Calculated properties

According to r2SCAN+rVV10, the etch step (*O)2Si(CH3)2 + HF(g) → (*O)SiF(CH3)2 + *OH (HF breaking the Si-O back bond) on amorphous SiO2 slab with 4.1 Si-bound CH3 groups per nm² of surface (at the Si that starts bonded to O at 1.64, O at 1.65, C at 1.84 and C at 1.85 Å, whose 1.65 Å bond breaks, 1.45 nm² cell) (remark: may include the release of crowding strain; one patch of a glass that a learned potential made; one site of one small amorphous model) has a r(Si–F) (newly formed bond, product) of 1.63 Å and a r(O–H) (newly formed bond, product) of 0.97 Å.